Simulation summary

When ordered Al0.625Ga0.375As0.5Sb0.5 (Pm) is calculated with r2SCAN, the D_calc is 4.504 g/cm3, the average nearest-neighbor distance is 2.525 Å, the cell parameter a is 7.255 Å, the unit-cell edge length b is 4.192 Å, the unit cell dimension c is 13.92 Å and the cell angle beta (conventional cell) is 100.1 degrees.
When spinel Ge3N4 is calculated with PBEsol, the D_calc is 6.528 g/cm3, the average nearest-neighbor distance is 1.924 Å, the cell parameter a is 8.230 Å and the avg. distance from Ge to its 4 NNs is 1.961 Å. In experiments on Ge3N4 (Fd-3m), the density is 6.57 g/cm³ (γ, spinel) and a = 8.213 Å (γ, spinel).
We ran PBE on AlInO3 (R3c) and found that its D_calc is 5.977 g/cm3, its average nearest-neighbor distance is 1.951 Å, its cell parameter a is 5.199 Å, its unit cell dimension c is 13.52 Å, its avg. distance from In to its 6 NNs is 2.214 Å and its avg. distance from Al to its 6 NNs is 1.960 Å.
When NaLi2N3C3O3 (Cm) is calculated with PBE, the D_calc is 1.792 g/cm3, the average nearest-neighbor distance is 1.458 Å, the cell parameter a is 6.041 Å, the unit-cell edge length b is 10.23 Å, the unit cell dimension c is 5.127 Å and the cell angle beta (conventional cell) is 107.7 degrees.
When ordered Cd0.5Zn0.5S0.25Se0.75 (Pm) is calculated with PBEsol, the D_calc is 5.314 g/cm3, the average nearest-neighbor distance is 2.435 Å, the cell parameter a is 6.741 Å, the unit-cell edge length b is 4.089 Å, the unit cell dimension c is 7.081 Å and the cell angle beta (conventional cell) is 90.02 degrees.
We ran PBEsol on ordered AlAs0.125P0.375Sb0.5 (I-4m2) and found that its D_calc is 3.628 g/cm3, its average nearest-neighbor distance is 2.476 Å, its cell parameter a is 8.252 Å, its unit cell dimension c is 11.71 Å, its avg. distance from As to its 4 NNs is 2.488 Å and its avg. distance from P to its 4 NNs is 2.429 Å.
When Sr2Cl3I (P-6m2) is calculated with r2SCAN, the D_calc is 2.615 g/cm3, the average nearest-neighbor distance is 2.881 Å, the cell parameter a is 5.022 Å, the unit cell dimension c is 11.88 Å and the avg. distance from Cl to its 2 NNs is 2.858 Å.
We ran PBEsol on CrWMoO9 (P2/m) and found that its D_calc is 4.634 g/cm3, its average nearest-neighbor distance is 1.846 Å, its cell parameter a is 7.174 Å, its unit-cell edge length b is 3.753 Å, its unit cell dimension c is 7.191 Å and its cell angle beta (conventional cell) is 118.3 degrees.
When InSn (Pm-3m) is calculated with r2SCAN, the D_calc is 7.255 g/cm3, the average nearest-neighbor distance is 3.262 Å, the avg. distance from In to its 8 NNs is 3.262 Å and the avg. distance from Sn to its 8 NNs is 3.262 Å.
When CoTc3 (Pm-3m) is calculated with PBE, the D_calc is 10.94 g/cm3, the average nearest-neighbor distance is 2.665 Å, the cell parameter a is 3.768 Å, the avg. distance from Tc to its 12 NNs is 2.665 Å and the avg. distance from Co to its 12 NNs is 2.665 Å.
We ran PBEsol on ordered Cs0.5K0.5HF2 (I422) and found that its D_calc is 3.230 g/cm3, its average nearest-neighbor distance is 1.596 Å, its cell parameter a is 5.925 Å, its unit cell dimension c is 7.322 Å, its avg. distance from Cs to its 8 NNs is 2.939 Å and its avg. distance from K to its 8 NNs is 2.939 Å.
When cubic antiperovskite Sr3PbO is calculated with PBE (remark: doubtful), the D_calc is 5.747 g/cm3.